DFT results

r2SCAN+rVV10 gives Cs3C14 [R-3] a formation energy of -0.04 eV/atom.